Q: What does MACE-MPA-0 (machine-learned potential) give for trigonal TaVC2 [P-3m1, trigonal]?
A: The incompressibility is 324 GPa.

Task: estimate the PET-OMat-S (machine-learned potential) result for cubic WRuSi [F-43m, cubic].
Answer: incompressibility 237 GPa

Task: estimate the DFT-PBEsol result for trigonal Nb2Mo [P-3m1, trigonal].
Answer: incompressibility 211 GPa

Task: estimate the DFT-PBEsol result for TaW2Cu [F-43m].
Answer: incompressibility 249 GPa